First-principles data

| Compound | System | Functional | Remark | Segregation energy from an interstitial site in bulk Mo (negative if bound) (most stable site) [eV] |
|---|---|---|---|---|
| H at the Σ17 (530)[001] symmetric tilt grain boundary in bcc Mo | one solute atom per 0.87 nm² | RPBE | the same calculation in r2SCAN missed its lab check | -0.78 |